{"formula": "Ta2Ti2GeSi", "sg": "P4mm", "xc": "r²SCAN-L", "density of states within about 0.2 eV of the Fermi level [states/eV per atom]": 0.565}